First-principles data

Calculations on η-AuSn₄ (Ccce) (-0.8% biaxial strain in the (010) plane) with SevenNet-l3i5 (machine-learned potential) yield an E_strain of 0.293 meV/atom and a ⟨σ_∥⟩ (tension positive) of -0.223 GPa.
Calculations on CdP₂ (cadmium phosphide) (Pna2₁) (+1.2% biaxial strain in the (001) plane) with PET-OMat-S (machine-learned potential) yield an E_strain of 1.944 meV/atom and a ⟨σ_∥⟩ (tension positive) of 1.070 GPa.